Computed values

r2SCAN gives the point defect V_{Se}[0] (site 1 of 2) in Cu5AsSe6 (C2/m, no. 12) (supercell of 36 atoms) a mean outward shift of the defect site's first shell of neighbours of -0.031 Å and a largest shift of a host atom of 0.505 Å.
PBEsol predicts that the (110) surface of Mg4AgIn5 (P4/mmm) (4.5 Å film) has a work function of 3.97 eV.
HSE06 predicts that a (11-20) film of GaVO2 (thickness ≈ 8 Å, indices referred to the ordered cell, In substituted for the outermost Ga) (remark: doubtful) has a magnetic moment of 0.07 μB per atom.
PBEsol predicts that the (10-10) surface of Zn3S2Te (P63mc) (10.3 Å film) has a surface energy of 0.58 J/m².
PBEsol gives the (11-20) Cu2NiBa surface (R-3m, no. 166) (thickness t = 6.2 Å) a work function of 3.26 eV.
r²SCAN+D3(BJ) predicts that a neutral Ag vacancy (next to 9 Ag and 3 Cu) in Ag2Cu3Al2 (R3m) (28-atom cell, from the pure elements) has a formation energy of 0.89 eV.
r2SCAN gives the (311) L12 AlPt3 surface (thickness t = 4.7 Å) a density of states within about 0.2 eV of the Fermi level of 0.564 states/eV per atom.
HSE06 predicts that the (010) surface of brookite (titanium dioxide) (thickness t = 13.8 Å) has a calculated band gap of 3.84 eV. When bulk TiO2 (brookite, Pbca) is measured, the band gap is 3.0 eV.
r2SCAN predicts that the (11-20) InTi2 surface (P63/mmc, no. 194) (thickness t = 9.4 Å) has a surface energy of 1.63 J/m².
HSE06 predicts that Cu4Ba3Sb4 (C2/m, no. 12) has a calculated band gap of 0.00 eV.
PBEsol gives a neutral Se vacancy (site 2 of 4) in Ge2SSe (Cm) (48-atom cell) a calculated gap between filled and empty levels of 0.000 eV.
HSE12s gives the point defect S_{P} (site 1 of 3) in ordered InP0.375Sb0.625 (P4mm, no. 99) (1 out of 6) a density of states within about 0.4 eV of the Fermi level of 0.323 states/eV per atom.
r²SCAN+D3(BJ)-ATM+SOC gives the point defect Cu_{Mo} in Al5Mo (R-3c, no. 167) (1 out of 8) a substitution energy of 2.52 eV.
PBEsol gives the point defect Sc_{Ti} (next to 2 Ir and 6 Ru) in IrRu5Ti6 (Immm, no. 71) (1 out of 12) (remark: doubtful: it relaxed to a cell whose proportions differ from the given one's by over 8%) a density of states within about 0.4 eV of the Fermi level of 0.363 states/eV per atom.
PBEsol gives the (110) surface of Co3Ga2Al (P4/mmm) (6.0 Å film) a surface energy of 2.00 J/m².
r2SCAN predicts that Ni4Co3V (I4/mmm, no. 139) (remark: doubtful) has a volume of 10.8 Å³ per atom.